DFT results

Y$_3$Ni$_2$Al$_3$O$_{12}$ [R-3]; r2SCAN meta-GGA (remark: the magnetic order is undecided); maximum on-site magnetic moment 1.61 Bohr magnetons; volume magnetization μ$_{0M}$ 0.11 T; energy of the lowest non-ferromagnetic order relative to the ferromagnetic state 0.0 meV per magnetic atom